Simulation summary

According to LDA, nickel diselenide [P-3m1, trigonal] has a DOS within ~0.2 eV of E_F of 0.459 states/eV per atom and an average Fermi velocity of 5.633 10⁵ m/s.

At the MS1 level, Na2MoF6 [P-31m, trigonal] shows a DOS within ~0.2 eV of E_F of 0.888 states/eV per atom, a spin polarization near E_F of 100 % and a largest atomic spin magnetic moment of 1.758 μB.

At the rMS-RPBEl level, V2CrRuN4 [P3m1, trigonal] shows a DOS within ~0.2 eV of E_F of 0.592 states/eV per atom.

According to HSE06, Ni5Cu [P-6m2, hexagonal] has a DOS within ~0.2 eV of E_F of 0.300 states/eV per atom, a spin polarization near E_F of -23.30 % and a largest atomic spin magnetic moment of 1.073 μB.

At the SOGGA level, BaPd2P2 [C2/m, monoclinic] (pressure: 3 GPa) (remark: doubtful) shows a DOS within ~0.2 eV of E_F of 0.474 states/eV per atom.

At the PBEsol level, InGeSb [R3m, rhombohedral] shows a DOS within ~0.2 eV of E_F of 0.427 states/eV per atom.

At the OFR2 level, Ca2Ir4InGe3 [P-4m2, tetragonal] shows a DOS within ~0.2 eV of E_F of 0.431 states/eV per atom.

At the LDA level, Nb2PdS4 [C2/m, monoclinic] shows a DOS within ~0.2 eV of E_F of 0.532 states/eV per atom.

According to PBEsol, Ru2MoNiAl4 [P4mm, tetragonal] has a DOS within ~0.2 eV of E_F of 0.684 states/eV per atom, a polycrystalline shear modulus in the Voigt-Reuss-Hill approximation of 87.81 GPa, an E_VRH of 229.1 GPa, an elastic stiffness coefficient c11 of 267.8 GPa, an elastic stiffness coefficient c12 of 174.9 GPa and an elastic stiffness coefficient c13 of 149.3 GPa.

According to PBEsol, TaWNiAl5 [Pmm2, orthorhombic] has a DOS within ~0.2 eV of E_F of 0.469 states/eV per atom, a polycrystalline shear modulus in the Voigt-Reuss-Hill approximation of 93.80 GPa, an E_VRH of 234.8 GPa, a Poisson's ratio (Voigt–Reuss–Hill average) of 0.251, a longitudinal acoustic velocity (polycrystalline average) of 5.965 km/s and a polycrystalline transverse sound velocity of 3.437 km/s.

At the r2SCAN level, Nb2CuCS2 [P3m1, trigonal] shows a DOS within ~0.2 eV of E_F of 0.262 states/eV per atom, a polycrystalline shear modulus in the Voigt-Reuss-Hill approximation of 78.11 GPa, an E_VRH of 202.3 GPa, an elastic stiffness coefficient c11 of 268.1 GPa, an elastic stiffness coefficient c12 of 92.27 GPa and an elastic stiffness coefficient c13 of 115.6 GPa.

According to PBEsol, W2Ta3Ni [P4/mmm] (+2.25% shear strain between [001] and [100]) has a DOS within ~0.2 eV of E_F of 0.930 states/eV per atom, a ΔE vs. the undeformed cell of 1.976 meV per atom and a stress in shear of 1.780 GPa.

According to SCAN, Sr2WO4 [I4/mmm] (+3% biaxial strain in the (100) plane) has a DOS within ~0.2 eV of E_F of 0.296 states/eV per atom.

According to r2SCAN, YZnSn2 [P4/nmm, tetragonal] (uniaxially strained by +1.2% along [100]) has a DOS within ~0.2 eV of E_F of 0.375 states/eV per atom, a ΔE vs. the undeformed cell of 0.869 meV per atom and a σ (uniaxial, tension positive) of 1.087 GPa.

According to AM05, V5W2 [R-3m, rhombohedral] has a DOS within ~0.2 eV of E_F of 1.236 states/eV per atom.

According to r2SCAN, CdNi2Al [P4/mmm, tetragonal] has a DOS within ~0.2 eV of E_F of 0.531 states/eV per atom and an average Fermi velocity of 5.245 10⁵ m/s.

According to r2SCAN, AlAs2GaN4 [I-4, tetragonal] (cell parameters taken from AlIn2GaN4) has a DOS within ~0.2 eV of E_F of 0.213 states/eV per atom.

At the r2SCAN level, IrGe [P6_3mc, hexagonal] shows a DOS within ~0.2 eV of E_F of 0.508 states/eV per atom, an average Fermi velocity of 5.981 10⁵ m/s and a relative energy vs. the Pnma polymorph of 526.4 meV per atom.

At the r2SCAN level, CaIn2 [P6_3/mmc, hexagonal] ((11-20) in-plane biaxial strain of +3%) shows a DOS within ~0.2 eV of E_F of 0.139 states/eV per atom, a ΔE vs. the undeformed cell of 12.10 meV per atom and an average in-plane stress (tensile positive) of 2.291 GPa.

At the PBEsol level, Cd2OTe [I-42d, tetragonal] shows a DOS within ~0.2 eV of E_F of 0.137 states/eV per atom.

According to PBEsol, Pt2Cu3Al5 [P4/mmm, tetragonal] (uniaxially strained by +1.2% along [110]) has a DOS within ~0.2 eV of E_F of 0.280 states/eV per atom, a ΔE vs. the undeformed cell of 0.428 meV per atom and a σ (uniaxial, tension positive) of 1.204 GPa.

According to r2SCAN+D4, Au5Zn3 [P4/mmm, tetragonal] ((001) in-plane biaxial strain of +0.5%) has a DOS within ~0.2 eV of E_F of 0.222 states/eV per atom, a ΔE vs. the undeformed cell of 0.255 meV per atom and an average in-plane stress (tensile positive) of 0.482 GPa.

At the HSE06 level, Ta2MoOs [Fm-3m, cubic] ((111) in-plane biaxial strain of +4.5%) shows a DOS within ~0.2 eV of E_F of 0.107 states/eV per atom.

At the rev-vdW-DF2 level, ZrWS3Se [Pm, monoclinic] (uniaxially strained by +1.5% along [001]) shows a DOS within ~0.2 eV of E_F of 0.546 states/eV per atom, a ΔE vs. the undeformed cell of 1.901 meV per atom and a σ (uniaxial, tension positive) of 2.041 GPa.

At the r2SCAN level, V3RhPt4 [Amm2] shows a DOS within ~0.2 eV of E_F of 0.992 states/eV per atom.

According to PBEsol, NiZr4N5 [I4/m] has a DOS within ~0.2 eV of E_F of 0.457 states/eV per atom, a spin polarization near E_F of -43.48 % and a largest atomic spin magnetic moment of 0.952 μB.

At the LDA level, Fe2NiAl3 [P4/mmm, tetragonal] shows a DOS within ~0.2 eV of E_F of 0.831 states/eV per atom, a spin polarization near E_F of -38.23 % and a largest atomic spin magnetic moment of 0.340 μB.

According to HSE06, SrYMg4Pt2 [Amm2] (+1% uniaxial strain along [100]) has a DOS within ~0.2 eV of E_F of 0.447 states/eV per atom.

At the BEEF-vdW level, Ir3Co4 [Immm, orthorhombic] (pressure: 9 GPa) shows a DOS within ~0.2 eV of E_F of 1.325 states/eV per atom, a spin polarization near E_F of -11.33 % and a largest atomic spin magnetic moment of 1.343 μB.

According to SCAN+rVV10, SrRuAl2 [Cmcm] has a DOS within ~0.2 eV of E_F of 0.690 states/eV per atom.

At the LDA level, CePt2Zn3 [P6/mmm, hexagonal] shows a DOS within ~0.2 eV of E_F of 1.515 states/eV per atom, a spin polarization near E_F of 49.46 % and a largest atomic spin magnetic moment of 0.429 μB.

At the r2SCAN level, Ti5Mo4Al [P4/mmm, tetragonal] shows a DOS within ~0.2 eV of E_F of 1.302 states/eV per atom.